crystal & system & theory & remark & hydrogen/deuterium diffusion coefficient ratio, D$_H$/D$_D$, at 100 °C & hydrogen/deuterium diffusion coefficient ratio, D$_H$/D$_D$, at 200 °C & hydrogen/deuterium diffusion coefficient ratio, D$_H$/D$_D$, at 300 °C & hydrogen/deuterium diffusion coefficient ratio, D$_H$/D$_D$, at 400 °C \\
\hline
H interstitial in an amorphous In-Ti mixed oxide (In:Ti = 5:1 by moles of metal) & sample #2, 155 atoms & r2SCAN + transition-state theory & a learned potential made the glass; not checked against measurements & 1.3 & 1.4 & 1.4 & 1.4 \\